Calculated properties

Compound & Space group & Theory & G_VRH [GPa] & Isotropic Young's modulus in the Voigt–Reuss–Hill (VRH) scheme [GPa] & Single-crystal elastic constant C11 [GPa] & Single-crystal elastic constant C12 [GPa] & Single-crystal elastic constant C13 [GPa] & Single-crystal elastic constant C33 [GPa] \\
\hline
Al3BiAsSb & P3m1, #156 & PET-OMat-S (machine-learned potential) & 28.30 & 71.09 & 89.09 & 30.02 & 24.15 & 102.4 \\
EuSrSeTe & R3m, #160 & MACE-MPA-0 (machine-learned potential) & 25.39 & 62.60 & 69.90 & 19.95 & 26.29 & 66.33 \\
Mn2PtNi5 & P4/mmm, #123 & PET-OMat-S (machine-learned potential) & 91.57 & 232.3 & 242.4 & 129.2 & 131.7 & 234.0 \\
BaSnHfZrO6 & R3m & MACE-MPA-0 (machine-learned potential) & 59.31 & 154.4 & 235.7 & 95.23 & 78.06 & 201.5 \\